DFT results

scandium(III) oxide (Sc₂O₃) (#167), -3% uniaxial strain along [1-100], other dimensions held by HSE03 => calculated smallest direct gap 6.006 eV; vs expt.: unstrained Sc2O3 (bixbyite, Ia-3): band gap = 6.3 eV
InBNP (P3m1), -2.4% biaxial strain in the (0001) plane, other dimensions held by HSE06 => calculated smallest direct gap 0.686 eV